DFT results

Compound; Symmetry; Case; Method; Remark; Result
cubic CsRbPtI6; F-43m, #216; -; PET-MAD-S 1.6 (machine-learned potential); -; "vt (polycrystal) 1.086 km/s; Debye temperature from elastic constants 103.7 K"
SnGe3O8; C2/m; -; GGA-PBEsol; -; "mh* (harmonic average over directions) 1.332 m_0; frequency of the highest optical mode at Γ in the computed cell 792.1 cm⁻¹"
trigonal Hf2Si3C5; P3m1, #156; neutral Si vacancy defect (site 3 of 3), 30-atom simulation cell, with respect to the elemental phases; r²SCAN; -; ΔEf 6.83 eV
CoB; -; (010) film, thickness ≈ 11 Å, P substituted for the outermost B; GGA-PBEsol; -; "average nearest-neighbour interatomic distance 2.052 Å; height difference Δz between the highest and lowest atoms 11.01 Å; nearest-neighbour separation between a substitutional atom and the host film 2.266 Å"
Co3O4; Fd-3m; neutral H interstitial, 28-atom cell; GGA-PBEsol; doubtful; "total spin moment per cell 0.992 μB; highest spin magnetic moment among all atomic sites 1.995 μB"
tetragonal Cd2SiGeAs4; I-4, #82; -; LDA; -; ΔHf -0.08 eV per atom
wurtzite BAs; P6_3mc, #186; -; GGA-PBE; -; "cell parameter a 3.387 Å; c 5.605 Å"
diamond-cubic Ge; Fd-3m; (001) surface, 17.1 Å film, hydrogen-capped; GGA-PBEsol; -; calculated electronic band gap 0.64 eV